Simulation summary

Q: What does HSE06 give for CdSc₂O₄ (space group #227) (under 4 GPa)?
A: The computed smallest direct gap is 4.589 eV, the VRH shear modulus G is 61.46 GPa, the aggregate Young's modulus Y (VRH) is 164.8 GPa, the elastic stiffness c11 is 225.0 GPa, the elastic stiffness c12 is 146.4 GPa and the elastic stiffness c44 is 82.92 GPa.

Q: What does LDA give for Pt₃Au₈ (space group #12) (remark: doubtful: it includes the strain energy of another functional's geometry)?
A: The ΔEf is 0.06 eV/atom.